Computed values

According to DFT (LDA), NaAsS2 (space group C2/c, No. 15) has an electron effective mass of 0.40 m_0. At the PET-MAD-S 1.6 (machine-learned potential) level, a substitutional Pb impurity at the Al site (PbAl) in Rh3Ga2Al2 (space group R-3m, No. 166) (substituted fraction x = 1/8) shows a substitution energy E_sub of 2.5 eV.